crystal & symmetry & case & method & remark & m_e* [m₀] \\
\hline
Si2P2O & Cmc21 & +2% biaxial strain in the (001) plane, other dimensions held & PBE+D4 & doubtful: the k-points may have missed a band edge, or a crossing of bands & 0.41 \\